We ran r2SCAN on ordered ReSi0.5Ge0.5 in No. 4 and found that its θD^el is 349.4 K.
When KPH in No. 1 is calculated with PBEsol, the θD^el is 191.1 K.
We ran r2SCAN on ZrTi2Ta6 in No. 12 and found that its θD^el is 228.5 K.
When Cd5OTe4 in No. 119 is calculated with r2SCAN, the θD^el is 160.2 K.
When Ca3SeTe2 in No. 164 (on the lattice of Ca3STe2) is calculated with HSE06, the θD^el is 285.9 K.
When NiGe2 in C2/m is calculated with PBEsol, the θD^el is 358.0 K.
We ran HSE12s on TaIrNi2 in No. 123 and found that its θD^el is 397.8 K.
We ran HSE06 on Ta4Ga3Al in Pmm2 and found that its θD^el is 325.8 K.
We ran PBEsol on Hf2MoPt in P4/mmm and found that its θD^el is 277.6 K.
When Cr3W2 in No. 12 is calculated with PBEsol, the θD^el is 445.9 K.
When MgHgZnS3 in No. 156 is calculated with PBEsol, the θD^el is 243.4 K.
When BaYSe2Cl in No. 123 is calculated with PBEsol, the θD^el is 245.7 K.
When ordered MnAl1.5Ga1.5 in No. 10 is calculated with PET-OMat-S (machine-learned potential), the θD^el is 423.8 K.
We ran LDA on Rb2ZnCl2Br2 in No. 139 and found that its θD^el is 156.6 K.
When Sr2Ni4Mg3Zn3 in P2/m is calculated with PET-OMat-S (machine-learned potential), the θD^el is 307.2 K.
When MoCr2InB4 in No. 47 is calculated with PBEsol, the θD^el is 587.5 K.